Task: estimate the DFT-r2SCAN result for IrMnHfGe (F-43m, No. 216) (at the lattice parameters of TiMnIrGe).
Answer: K_0 332 GPa

Q: What does r2SCAN+D3(BJ) give for Ti2SiBiTe2 (P-4m2)?
A: The K_0 is 90 GPa.

Task: estimate the SevenNet-0 (machine-learned potential) result for ordered CdS0.25Te0.75 (P3m1, No. 156).
Answer: K_0 34 GPa

Q: What does PET-MAD-S 1.6 (machine-learned potential) give for Ba3SiAlSn2 (Imm2, No. 44) (at the lattice parameters of Ba3GaAlSn2)?
A: The K_0 is 30 GPa.

Task: estimate the DFT-r2SCAN result for CoGe2 (P42/mnm, No. 136).
Answer: K_0 120 GPa

Q: What does DFT-PBEsol give for InBa (P-1, No. 2)?
A: The K_0 is 21 GPa.

Q: What does DFT-PBEsol give for Sn3Te2Se (R32, No. 155)?
A: The K_0 is 44 GPa.

Q: What does PET-OMat-S+D3(BJ) (machine-learned potential) give for RhMnHfGe (F-43m, No. 216)?
A: The K_0 is 202 GPa.

Task: estimate the DFT-PBEsol result for Zn7W (Fm-3m, No. 225).
Answer: K_0 127 GPa

Task: estimate the PET-OMat-S (machine-learned potential) result for WMoRuCo5 (P1).
Answer: K_0 245 GPa

Task: estimate the DFT-PBEsol result for Hf3GeO8 (I-42m, No. 121) (at the lattice parameters of Hf3SiO8).
Answer: K_0 247 GPa

Q: What does DFT-PBEsol give for quaternary Heusler SnCoRhMn?
A: The K_0 is 192 GPa.

Q: What does MACE-MPA-0 (machine-learned potential) give for LaAuS2 (Pnnm)?
A: The K_0 is 46 GPa.

Q: What does DFT-r2SCAN give for Mg4SSe3 (Pmm2)?
A: The K_0 is 52 GPa.

Task: estimate the PET-OMat-S (machine-learned potential) result for WPd7 (Fm-3m).
Answer: K_0 197 GPa

Task: estimate the DFT-r2SCAN result for Ag (Fm-3m).
Answer: K_0 103 GPa
In experiments on it, the bulk modulus is 105 GPa.

Q: What does DFT-r2SCAN give for VWNb2O8 (Cmmm, No. 65) (remark: not the ground state)?
A: The K_0 is 236 GPa.

Task: estimate the PET-OMat-S (machine-learned potential) result for NiAu2Cu5 (Pmmm).
Answer: K_0 146 GPa

Q: What does PET-MAD-S 1.6 (machine-learned potential) give for InGa2AlP4 (P-42m)?
A: The K_0 is 75 GPa.

Task: estimate the DFT-PBEsol result for TiNi5 (C2/m).
Answer: K_0 220 GPa

Task: estimate the DFT-PBEsol result for Al5Pt2Nb (I4/mmm, No. 139).
Answer: K_0 145 GPa

Task: estimate the MACE-MPA-0 (machine-learned potential) result for Mg3HgS2Te2 (R3m, No. 160).
Answer: K_0 42 GPa

Task: estimate the DFT-PBEsol result for NiReBa2O6 (Fm-3m, No. 225).
Answer: K_0 132 GPa

Task: estimate the DFT-r2SCAN result for NiPtZr2Si2 (R3m, No. 160).
Answer: K_0 160 GPa

Task: estimate the DFT-PBEsol result for GaTlZnSe2Te2 (C2, No. 5).
Answer: K_0 32 GPa

Q: What does MACE-MPA-0 (machine-learned potential) give for GaAl3P3Bi (R3m, No. 160)?
A: The K_0 is 75 GPa.

Q: What does PET-OMat-S (machine-learned potential) give for Ni5Co4Mn3 (Pmm2, No. 25)?
A: The K_0 is 143 GPa.

Q: What does PET-OMat-S (machine-learned potential) give for Co3RuW2 (R-3m, No. 166)?
A: The K_0 is 254 GPa.

Task: estimate the MACE-MPA-0 (machine-learned potential) result for LuOH (R-3m, No. 166).
Answer: K_0 113 GPa

Task: estimate the DFT-PBEsol result for Sc4GeTe3 (Pm-3m, No. 221).
Answer: K_0 75 GPa

Q: What does PET-OMat-S (machine-learned potential) give for In4HgP4Te (R3m, No. 160)?
A: The K_0 is 51 GPa.

Q: What does DFT-r2SCAN give for Pt2Nb (Immm, No. 71)?
A: The K_0 is 263 GPa.